Calculated properties

Calculations on HfRe2B in Cmcm with r2SCAN yield a bulk modulus B of 278 GPa.